Simulation summary

According to TASK on r²SCAN geometries, cubic ZnS (F-43m) with a 3.12% I fraction on the S sublattice (8.0×10²⁰ cm⁻³) (periodic dopants in charge state q = 0, undoped lattice parameters from r2SCAN, w/o SOC) (remark: not checked against measurements; the sampled k-points may miss some valleys) has an ε<sub>F</sub> − ε<sub>c</sub> for the undoped host with a jellium background at matched electron concentration of 0.868 eV.
At the TASK on r²SCAN geometries level, Si-doped α-Ga<sub>2</sub>O<sub>3</sub> (space group R-3c), 1.56% Si on the Ga sublattice, 6.5×10²⁰ cm⁻³ (periodic dopants in charge state q = 0, undoped lattice parameters from r2SCAN, w/o SOC) (remark: not checked against measurements) shows a rigid-band Fermi level above the CBM of the pristine host at the same electron density of 0.822 eV and a Fermi-level DOS of the undoped crystal in the rigid-band approximation (RBA) at the same electron density n of 1.4e+21 per eV per cm³.